Calculated properties

The (001) surface of In3Se2S2 (space group C2/m) (19.9 Å film) was studied in hybrid DFT (HSE06), where its WF equals 4.60 eV.